Computed values

When the point defect F_i in wurtzite zinc(II) oxide (space group P6_3mc) (defect charge of -1) is calculated with HSE06 hybrid DFT, the shortest F–Zn distance around F (×3) is 2.03 Å, the F–Zn bond-stretching force constant (3 nearest Zn neighbours) is 4.8 eV/Å², the shortest F–O distance around F (×3) is 2.38 Å, the F–O bond-stretching force constant (3 nearest O neighbours) is 5.3 eV/Å², the F–O distance (4th to 6th nearest O atoms) is 2.51 Å and the bond-stretching force constant k between F and its 4th through 6th closest O atoms is 3.9 eV/Å².